CH$_{3}$CH(CH$_{3}$)OH(ads) → CH$_{3}$CH(CH$_{3}$)O(ads) + H(ads) on Ru(0001) with 0.6 nm⁻² of preadsorbed para-cymene, 1.59 nm² cell, cymene: p-cymene by harmonic transition-state theory on optB88-vdW//rev-vdW-DF2 (remark: the same calculation in rev-vdW-DF2 missed its lab check on clean surfaces' barriers; may be too fast, as any rise to the separated fragments isn't counted) => log10 of the forward rate coefficient in s⁻¹ at 200 °C 7.7, log10 of the forward rate coefficient in s⁻¹ at 300 °C 8.6, log10 of the forward rate coefficient in s⁻¹ at 400 °C 9.3
the reaction IrF6* + B* → IrF5* + BF* on Ir(211) precovered with 3.7 B per nm², 1.09 nm² cell by harmonic transition-state theory on RPBE//rev-vdW-DF2 (remark: the barrier may be too high, as the path starts above the reactants' lowest state; may be too fast, as any rise to the separated fragments isn't counted) => log10 of the forward rate constant in site⁻¹ s⁻¹ at 200 °C and unit coverages 5.8, log10 of the forward rate constant in site⁻¹ s⁻¹ at 300 °C and unit coverages 7.0, log10 of the forward rate constant in site⁻¹ s⁻¹ at 400 °C and unit coverages 7.8
reaction Al(CH$_{3}$CH(CH$_{2}$)CH$_{3}$)(Cp)* → Al(CH$_{3}$CH(CH$_{2}$)CH$_{3}$)* + (Cp)* on Al-terminated NiAl(100) by harmonic transition-state theory on r²SCAN+rVV10//rev-vdW-DF2 (remark: the same calculation in rev-vdW-DF2 missed its lab check on barriers; an adsorbate's ring lies on the surface, and has nearly left its metal; no saddle, as the path falls straight to the products) => log10 of the forward rate coefficient in s⁻¹ at 200 °C 12.2, log10 of the forward rate coefficient in s⁻¹ at 300 °C 12.5, log10 of the forward rate coefficient in s⁻¹ at 400 °C 12.7
elementary step AlH(CH$_{3}$)$_{2}$I(ads) + Cu(ads) → AlH(CH$_{3}$)I(ads) + Cu(CH$_{3}$)(ads) on θ-CuAl$_{2}$(101) (Al/Cu termination) by harmonic transition-state theory on rev-vdW-DF2 (remark: this method missed its lab check on barriers; a bond is so stretched that an adsorbate may be little more than its pieces; the barrier may be far too high, as the path may not begin at the reactant's lowest pose; only an estimate, as no saddle converged; further bonds break past the saddle) => log10 of the forward rate constant in site⁻¹ s⁻¹ at 200 °C and unit coverages 1.4, log10 of the forward rate constant in site⁻¹ s⁻¹ at 300 °C and unit coverages 3.3, log10 of the forward rate constant in site⁻¹ s⁻¹ at 400 °C and unit coverages 4.6
surface reaction CH$_{3}$CH(CH$_{3}$)OH(ads) → CH$_{3}$CH(CH$_{2}$)OH(ads) + H(ads) on Rh(111) precovered with 1.9 ethylcyclopentadienyl groups per nm², simulation cell of 1.57 nm² in the surface plane by harmonic transition-state theory on rev-vdW-DF2 (remark: this method missed its lab check on clean surfaces' barriers; may be too fast, as any rise to the separated fragments isn't counted) => log10 of the forward rate coefficient in s⁻¹ at 200 °C 5.6, log10 of the forward rate coefficient in s⁻¹ at 300 °C 6.8, log10 of the forward rate coefficient in s⁻¹ at 400 °C 7.6
surface reaction MoOCl$_{4}$* + Si* ⟶ MoOCl$_{3}$* + SiCl* over Si-terminated Mo$_{3}$Si(110) with 8.9 nm⁻² of preadsorbed Si, simulation cell of 1.35 nm² in the surface plane by harmonic transition-state theory on optB88-vdW//rev-vdW-DF2 (remark: the same calculation in rev-vdW-DF2 missed its lab check on clean surfaces' barriers; an adsorbed state may be short-lived; it may split as it lands; only an estimate, as no saddle converged; may be too fast, as any rise to the separated fragments isn't counted) => log10 of the forward rate constant in site⁻¹ s⁻¹ at 200 °C and unit coverages 12.1, log10 of the forward rate constant in site⁻¹ s⁻¹ at 300 °C and unit coverages 12.3, log10 of the forward rate constant in site⁻¹ s⁻¹ at 400 °C and unit coverages 12.5
reaction Ru(dmbd)(CO)3* → Ru(dmbd)(CO)2* + CO* on Al-terminated RuAl(100) precovered with 22.3 Ru per nm², 1.61 nm² cell, dmbd: 2,3-dimethylbutadiene by harmonic transition-state theory on RPBE//rev-vdW-DF2 (remark: an adsorbed state may be short-lived; it may split as it lands; the search may have missed a lower arrangement of the layer; may be too fast, as any rise to the separated fragments isn't counted) => log10 of the forward rate coefficient in s⁻¹ at 200 °C 12.2, log10 of the forward rate coefficient in s⁻¹ at 300 °C 12.4, log10 of the forward rate coefficient in s⁻¹ at 400 °C 12.5
the reaction NiCp(NO)* → Ni(NO)* + (Cp)* on Ni/Si-terminated NiSi(111) precovered with 4.3 I per nm², 1.16 nm² cell by harmonic transition-state theory on RPBE//rev-vdW-DF2 (remark: the layer rearranges into a higher form than its reference, and a lower one may exist; the saddle has no imaginary mode on a rigid slab; DFT didn't follow the whole path; the saddle is mainly another motion than the bond's breaking; may be too fast, as any rise to the separated fragments isn't counted; further bonds break past the saddle) => log10 of the forward rate coefficient in s⁻¹ at 200 °C -8.1, log10 of the forward rate coefficient in s⁻¹ at 300 °C -4.5, log10 of the forward rate coefficient in s⁻¹ at 400 °C -2.0
the reaction Si2Cl6* → 2 SiCl3* on Si-terminated tetragonal MoSi2(112) precovered with 3.0 (Cp) per nm², 1.65 nm² cell by harmonic transition-state theory on RPBE//rev-vdW-DF2 (remark: the surface itself rearranges; the layer rearranges into a higher form than its reference, and a lower one may exist; the search may have missed a lower arrangement of the layer; DFT didn't follow the whole path; may be too fast, as any rise to the separated fragments isn't counted; further bonds break past the saddle; the reactant is unbound in this method, so this means little) => log10 of the forward rate coefficient in s⁻¹ at 200 °C -26.0, log10 of the forward rate coefficient in s⁻¹ at 300 °C -19.4, log10 of the forward rate coefficient in s⁻¹ at 400 °C -14.7
reaction AlH2(N(CH3)2)* → AlH(N(CH3)2)* + H* on Al-terminated D023-ZrAl3(110) by harmonic transition-state theory on rev-vdW-DF2 (remark: this method missed its lab check on barriers) => log10 of the forward rate coefficient in s⁻¹ at 200 °C 11.0, log10 of the forward rate coefficient in s⁻¹ at 300 °C 11.4, log10 of the forward rate coefficient in s⁻¹ at 400 °C 11.8, log10 of the reverse rate constant in s⁻¹ at 300 °C, per site at unit coverages 11.9, log10 of the reaction probability per gas-surface collision at 300 °C 0.0
CO(ad) → C(ad) + O(ad) on Mo(321) (CO precoverage: 9.0 nm⁻²), simulation cell of 1.11 nm² in the surface plane by harmonic transition-state theory on rev-vdW-DF2 (remark: this method missed its lab check on clean surfaces' barriers; the surface itself rearranges; the layer rearranges into a lower form than its reference; the layer has a lower arrangement that the search missed; counts from the reactant's rearranged layer; the search may have missed a lower arrangement of the layer; no saddle was found on the path) => log10 of the forward rate coefficient in s⁻¹ at 200 °C 13.0, log10 of the forward rate coefficient in s⁻¹ at 300 °C 13.1, log10 of the forward rate coefficient in s⁻¹ at 400 °C 13.1
Rh(CH$_{2}$CHCH$_{2}$)(CO)$_{2}$* → Rh(CH$_{2}$CHCH$_{2}$)(CO)* + CO* on H-precovered (7.9 nm⁻²) Al/Rh-terminated RhAl(110), simulation cell of 1.01 nm² in the surface plane by harmonic transition-state theory on RPBE//rev-vdW-DF2 (remark: may be too fast, as any rise to the separated fragments isn't counted) => log10 of the forward rate coefficient in s⁻¹ at 200 °C 9.0, log10 of the forward rate coefficient in s⁻¹ at 300 °C 9.7, log10 of the forward rate coefficient in s⁻¹ at 400 °C 10.2, log10 of the reactive sticking probability at 300 °C, assuming no blocking by the layer -4.1
the reaction Si3H8* → SiH3SiHSiH3* + H* on Si-terminated C54-TiSi2(111) precovered with 8.8 Br per nm², 1.36 nm² cell by harmonic transition-state theory on optB88-vdW//rev-vdW-DF2 (remark: the same calculation in rev-vdW-DF2 missed its lab check on clean surfaces' barriers; the surface itself rearranges; the layer rearranges into a lower form than its reference; it may split as it lands; the layer has a lower arrangement that the search missed; counts from the reactant's rearranged layer; the top may be too high, as its layer is in a higher form than the reactant's; the search may have missed a lower arrangement of the layer; may include a further rebuilding of the surface; the layer is metastable) => log10 of the forward rate coefficient in s⁻¹ at 200 °C -11.0, log10 of the forward rate coefficient in s⁻¹ at 300 °C -7.1, log10 of the forward rate coefficient in s⁻¹ at 400 °C -4.4
reaction Hf(MeCp)2(CH3)* → Hf(MeCp)2* + CH3* on Si-terminated HfSi(210) (axes b < c < a) by harmonic transition-state theory on optB88-vdW//rev-vdW-DF2 (remark: the same calculation in rev-vdW-DF2 missed its lab check on barriers) => log10 of the forward rate coefficient in s⁻¹ at 200 °C 1.9, log10 of the forward rate coefficient in s⁻¹ at 300 °C 3.7, log10 of the forward rate coefficient in s⁻¹ at 400 °C 5.0, log10 of the reverse rate constant in s⁻¹ at 300 °C, per site at unit coverages 11.2
reaction Al(EtCp)I* → AlI* + (EtCp)* on Al/Ir-terminated IrAl(110) by harmonic transition-state theory on r²SCAN+rVV10//rev-vdW-DF2 (remark: the same calculation in rev-vdW-DF2 missed its lab check on barriers; an adsorbate's ring lies on the surface, and has nearly left its metal) => log10 of the forward rate coefficient in s⁻¹ at 200 °C 9.2, log10 of the forward rate coefficient in s⁻¹ at 300 °C 10.0, log10 of the forward rate coefficient in s⁻¹ at 400 °C 10.5
BBr$_{2}$* → BBr* + Br* on W(110) by harmonic transition-state theory on rev-vdW-DF2 (remark: this method missed its lab check on barriers) => log10 of the forward rate coefficient in s⁻¹ at 200 °C 12.3, log10 of the forward rate coefficient in s⁻¹ at 300 °C 12.3, log10 of the forward rate coefficient in s⁻¹ at 400 °C 12.3, log10 of the reverse rate constant in s⁻¹ at 300 °C, per site at unit coverages 2.3
the reaction SiClN(CH3)2* → N(CH3)2* + SiCl* on Si/Ti-terminated Ti5Si3(0001) by harmonic transition-state theory on rev-vdW-DF2 (remark: this method missed its lab check on barriers; the program warned about an electronic state) => log10 of the forward rate coefficient in s⁻¹ at 200 °C 1.1, log10 of the forward rate coefficient in s⁻¹ at 300 °C 3.4, log10 of the forward rate coefficient in s⁻¹ at 400 °C 5.0, log10 of the reverse rate constant in s⁻¹ at 300 °C, per site at unit coverages 4.3
the reaction SiH2I2* → SiHI2* + H* on Si-terminated TaSi2(10-12) precovered with 9.2 Cl per nm², 1.53 nm² cell by harmonic transition-state theory on rev-vdW-DF2 (remark: this method missed its lab check on clean surfaces' barriers; the surface itself rearranges; the layer rearranges into a lower form than its reference; it may split as it lands; the layer has a lower arrangement that the search missed; counts from the reactant's rearranged layer; the top may be too high, as its layer is in a higher form than the reactant's; may include a further rebuilding of the surface; the layer is metastable) => log10 of the forward rate coefficient in s⁻¹ at 200 °C -7.4, log10 of the forward rate coefficient in s⁻¹ at 300 °C -3.9, log10 of the forward rate coefficient in s⁻¹ at 400 °C -1.4
reaction Al(C2H5)(dmap)* → Al(C2H5)* + dmap* on Al/Cu-terminated η2-CuAl(001) (axes b < c < a), dmap: 1-dimethylamino-2-propoxide by harmonic transition-state theory on optB88-vdW//rev-vdW-DF2 (remark: the same calculation in rev-vdW-DF2 missed its lab check on barriers; DFT didn't follow the whole path) => log10 of the forward rate coefficient in s⁻¹ at 200 °C 3.0, log10 of the forward rate coefficient in s⁻¹ at 300 °C 4.7, log10 of the forward rate coefficient in s⁻¹ at 400 °C 6.0, log10 of the reverse rate constant in s⁻¹ at 300 °C, per site at unit coverages 6.8
reaction [CH3][N]1[SiH]2[N]([CH3])[C]12[CH3]* → cyclo[C(CH3)(NCH3)N(CH3)SiH]* on Ni(111) by harmonic transition-state theory on rev-vdW-DF2 (remark: this method missed its lab check on barriers; it probably has a faster way to split; only an estimate, as no saddle converged) => log10 of the forward rate coefficient in s⁻¹ at 200 °C 0.5, log10 of the forward rate coefficient in s⁻¹ at 300 °C 2.3, log10 of the forward rate coefficient in s⁻¹ at 400 °C 3.6, log10 of the reverse rate coefficient in s⁻¹ at 300 °C 13.1, log10 of the reaction probability per gas-surface collision at 300 °C 0.0
step in which adsorbed CoH(PF$_{3}$)$_{4}$ and adsorbed H react to give adsorbed Co(PF$_{3}$)$_{4}$ and adsorbed H$_{2}$ on Co/Si-terminated CoSi$_{2}$(110) by harmonic transition-state theory on RPBE//rev-vdW-DF2 => log10 of the forward rate constant in site⁻¹ s⁻¹ at 200 °C and unit coverages 3.5, log10 of the forward rate constant in site⁻¹ s⁻¹ at 300 °C and unit coverages 5.3, log10 of the forward rate constant in site⁻¹ s⁻¹ at 400 °C and unit coverages 6.6, log10 of the reverse rate constant in s⁻¹ at 300 °C, per site at unit coverages 13.1
N(CH$_{3}$)$_{2}$* → CH$_{3}$NCH$_{2}$* + H* on Pt(111) by harmonic transition-state theory on r²SCAN+rVV10//rev-vdW-DF2 (remark: the same calculation in rev-vdW-DF2 missed its lab check on barriers) => log10 of the forward rate coefficient in s⁻¹ at 200 °C 9.9, log10 of the forward rate coefficient in s⁻¹ at 300 °C 10.5, log10 of the forward rate coefficient in s⁻¹ at 400 °C 11.0, log10 of the reverse rate constant in s⁻¹ at 300 °C, per site at unit coverages 4.3